Computed values

r2SCAN meta-GGA run on Al₃V₄Ta (space group Pmmm) finished: energy above hull (E_hull) = 120 meV per atom
r2SCAN meta-GGA run on Al₃Y₃Si (space group Imm2) finished: energy above hull (E_hull) = 87 meV per atom, E_coh = 4.56 eV per atom, Fermi-level density of states = 0.45 per eV per atom, bare Sommerfeld coefficient = 7.49 mJ/(mol K²)
r²SCAN+rVV10 run on FeMo₂O₁₀ (space group P1̄) finished: energy above hull (E_hull) = 154 meV per atom, E_coh = 4.98 eV per atom, D_calc = 3.89 g/cm^3
r2SCAN meta-GGA run on Ga₄Mg₂Ba₃ (space group C2/m) finished: energy above hull (E_hull) = 74 meV per atom, E_coh = 2.69 eV per atom, Fermi-level density of states = 0.48 per eV per atom, bare Sommerfeld coefficient = 10.17 mJ/(mol K²), D_calc = 4.53 g/cm^3
r2SCAN meta-GGA run on B2 ZnSm finished: energy above hull (E_hull) = 0.0 meV per atom
r2SCAN meta-GGA run on Sc5Sb3S (space group P63/mcm) finished: energy above hull (E_hull) = 4 meV per atom
r²SCAN+rVV10 run on Cs8Br3Cl4 (space group C2/m) finished: energy above hull (E_hull) = 55 meV per atom, E_coh = 3.08 eV per atom, D_calc = 3.37 g/cm^3
r2SCAN meta-GGA run on SnGa₃In₄ (space group Pc) finished: energy above hull (E_hull) = 73 meV per atom
r2SCAN meta-GGA run on Sn₂Ba₆P (space group P2₁/c) finished: energy above hull (E_hull) = 40 meV per atom, E_coh = 3.28 eV per atom, formation energy E_f calculated with spin–orbit coupling (SOC) = -0.821 eV per atom
r2SCAN meta-GGA run on SnIn₁₁ (space group P6/mmm) finished: energy above hull (E_hull) = 53 meV per atom
r2SCAN meta-GGA run on HfTi2Mn9 (space group C2/m) finished: energy above hull (E_hull) = 83 meV per atom
r2SCAN meta-GGA run on VFeSb (space group P-3m1) finished: energy above hull (E_hull) = 242 meV per atom, E_coh = 3.91 eV per atom, Fermi-level density of states = 0.28 per eV per atom, bare Sommerfeld coefficient = 1.98 mJ/(mol K²), D_calc = 7.83 g/cm^3, formation energy E_f calculated with spin–orbit coupling (SOC) = 0.054 eV per atom